First-principles data

compound, system, functional, remark, 0 K thermochemical threshold energy [eV]
gas-phase ion-pair formation e⁻ + AcOnBu → CH3CH2CH2CH2O⁻ + CH3CO⁺ + e⁻, parent molecule: butyl acetate, r2SCAN-D4//ωB97X-D3(BJ), not checked against measurements, 9.45